Calculated properties

ytterbium monotelluride (Fm-3m), (001) surface, 15.6 Å thick / MACE-MPA-0 (machine-learned potential) / surface formation energy 0.42 J m-2
FePdNi (Imm2), (010) surface, 8.8 Å film / PBEsol / surface formation energy 2.45 J m-2
CuPt-type In0.5Ga0.5As, (11-20) surface, 6.2 Å thick / PET-OMat-S+D3(BJ) (machine-learned potential) / surface formation energy 0.71 J m-2
ordered In0.5Ga0.5N (Cm), (010) surface, 5.0 Å thick / PBEsol / surface formation energy 1.60 J m-2
ordered Sn0.5Ge0.5Te (P4/mmm), (110) surface, 6.1 Å thick / WC / surface formation energy 0.22 J m-2
NiCoAl (F-43m), (110) surface, 9.7 Å thick / MACE-MPA-0 (machine-learned potential) / surface formation energy 1.45 J m-2
indium(II) selenide (Pnnm), (010) surface, 5.6 Å thick / PW91 (remark: doubtful: it includes the strain energy of another functional's geometry) / surface formation energy 0.49 J m-2
Cu3Au-type PdAu3, (111) surface, 9.3 Å thick / LDA (remark: doubtful: it includes the strain energy of another functional's geometry) / surface formation energy 1.34 J m-2
PtNiSi2 (P4mm), (110) surface, 6.9 Å thick / PBEsol / surface formation energy 1.00 J m-2
rutile-type iridium dioxide, (001) surface, 7.9 Å thick / r2SCAN (remark: doubtful: it includes the strain energy of another functional's geometry) / surface formation energy 2.86 J m-2
LuF3 (P-3m1), (10-10) surface, 10.1 Å film / PBE (remark: doubtful: it includes the strain energy of another functional's geometry) / surface formation energy 0.28 J m-2
W3Ge2Si4 (Fmm2), (100) surface, 6.9 Å film / PET-OMat-S (machine-learned potential) / surface formation energy 1.83 J m-2
ZrNb3C2N2 (P3m1), (11-20) surface, 7.7 Å thick / PET-OMat-S (machine-learned potential) / surface formation energy 2.58 J m-2
LiBiSeTe (Pmn21), (100) surface, 8.9 Å thick / PBEsol / surface formation energy 0.27 J m-2
rock-salt TaC (Fm-3m), (001) surface, 8.9 Å film / MS2 (remark: doubtful: it includes the strain energy of another functional's geometry) / surface formation energy 1.80 J m-2; vs observed: TaC (phase not stated): mean surface energy 1.29 J/m² (1373 K)
Ta (Im-3m), (110) surface, 7.0 Å film / PBE (remark: doubtful: it includes the strain energy of another functional's geometry) / surface formation energy 2.35 J m-2; vs observed: Ta (Im-3m): mean surface energy 2.5 J/m² (at the melting point)